crystal, symmetry, system, method, remark, result, observed
SrZr₂Pt₂, I4/mmm, -, PET-OMat-S (machine-learned potential), -, lowest zone-center optical phonon frequency (negative if imaginary) 94.07 cm^-1, -
yttrium sulfofluoride (YSF), Pnma, ε_biax = -2% in the (001) plane, PBEsol, -, lowest zone-center optical phonon frequency (negative if imaginary) 42.65 cm^-1; one-third of the trace of the high-frequency dielectric tensor 4.692; long-wavelength refractive index n∞ averaged over polarisation directions 2.166, -
NS, P21/c, at 6 GPa, HSE06+D3, doubtful: a label or description may not fit the structure that was computed, lowest zone-center optical phonon frequency (negative if imaginary) 120.2 cm^-1, -
stannite Ag₂CdSnSe₄, -, ε_biax = +4.5% in the (110) plane, optB88-vdW, -, lowest zone-center optical phonon frequency (negative if imaginary) 28.88 cm^-1, -
MoB, I41/amd, +1.6% biaxial strain in the (100) plane, MACE-MPA-0 (machine-learned potential), -, lowest zone-center optical phonon frequency (negative if imaginary) 132.6 cm^-1, -
InAl₃N₂As₂, P3m1, -, HSE12, -, lowest zone-center optical phonon frequency (negative if imaginary) 52.96 cm^-1, -
cubic ceric oxide, -, ε_biax = -2.4% in the (001) plane, PBEsol, -, "lowest zone-center optical phonon frequency (negative if imaginary) 303.2 cm^-1; lattice thermal conductivity at 300 K, averaged over x, y and z 22.40 W/(m K); lattice thermal conductivity perpendicular to the c axis at 300 K 22.70 W/(m K); c-axis κ_lat at 300 K 21.78 W/(m K); mean phonon thermal conductivity κph at 300 K, excluding phonon-isotope scattering 22.46 W/(m K)", "unstrained CeO2 (Fm-3m): thermal conductivity 11.7 W/(m K) (320 K, sample density 6.20 g/cm3), thermal conductivity 0.117 W/(cm K), or 11.7 W/(m K) (ceramic, 320.3 K, sintered, density 6.20 g/cm3), thermal conductivity 12.1 W/(m K) (ceramic, 99+% pure, density 7.0 g/cm3)"
CaZn2Al2, P4/mmm, -, optPBE-vdW, -, lowest zone-center optical phonon frequency (negative if imaginary) 122.0 cm^-1, -
BaPbSe₂, P6₃/mmc, -, LDA, -, lowest zone-center optical phonon frequency (negative if imaginary) 35.46 cm^-1, -
KNaLiVSe₄, I4̄, -, r2SCAN+D3(BJ), -, lowest zone-center optical phonon frequency (negative if imaginary) 50.02 cm^-1, -
Ta₂W₂Ru, C2/m, -, r2SCAN, -, lowest zone-center optical phonon frequency (negative if imaginary) 117.7 cm^-1, -
YSc₂GaO, P4/mmm, -, PBEsol, -, lowest zone-center optical phonon frequency (negative if imaginary) 96.75 cm^-1, -